{"compound": "TaFe₂Pb₃O₉", "space_group": "#164", "system": "neutral vacant Pb site (site 2 of 2), 30-atom cell", "method": "r2SCAN", "density of states within about 0.4 eV of the Fermi energy [states/eV per atom]": 0.084, "total magnetization of the cell [Bohr magnetons]": 16, "maximum spin magnetic moment on a single atom [Bohr magnetons]": 3.846}